According to r2SCAN+rVV10, Mo4S2AsTe5 (Cm) (middle one of the dopant pairs) (remark: doubtful: the moment doesn't fit the electron count, so bands are partly filled on this k-mesh) has a computed maximum bandgap in the neighbourhood of the Fermi energy of 0.233 eV and a computed occupied-unoccupied gap of 0.000 eV.
Experiment gives PbCl2 (Pnma) a band gap of 4.86 eV (orthorhombic, 5 K, from n=1 and n=2 excitons, assumed hydrogenic, exciton series). According to r2SCAN meta-GGA, cotunnite (PbCl2) has a computed maximum bandgap in the neighbourhood of the Fermi energy of 4.315 eV and a computed occupied-unoccupied gap of 4.315 eV.
At the optB88-vdW level, a neutral Se-on-S antisite in HfSSe (P21/m) (24-atom cell) shows a computed maximum bandgap in the neighbourhood of the Fermi energy of 0.744 eV and a computed occupied-unoccupied gap of 0.744 eV.
At the rSCAN level, Ta4N4SeS3 (I4mm) shows a computed maximum bandgap in the neighbourhood of the Fermi energy of 0.217 eV and a computed occupied-unoccupied gap of 0.217 eV.
According to HSE06@PBE, the neutral point defect V_O (4-fold site) in CdZnSn2O6 (R3) (40-atom simulation cell) has a computed maximum bandgap in the neighbourhood of the Fermi energy of 1.970 eV and a computed occupied-unoccupied gap of 1.970 eV.
According to HSE06 hybrid DFT, Na4Mg4Sb3P (Cm) has a computed maximum bandgap in the neighbourhood of the Fermi energy of 1.146 eV and a computed occupied-unoccupied gap of 1.146 eV.
At the HSEsol level, the neutral point defect V_As in Al2SbAs (P-4m2) (32-atom simulation cell) shows a computed maximum bandgap in the neighbourhood of the Fermi energy of 0.781 eV and a computed occupied-unoccupied gap of 0.000 eV.
At the r2SCAN meta-GGA level, the point defect P_O in Sr2TiGeO6 (Fm-3m) (site fraction 1/24) shows a computed maximum bandgap in the neighbourhood of the Fermi energy of 1.550 eV and a computed occupied-unoccupied gap of 0.000 eV.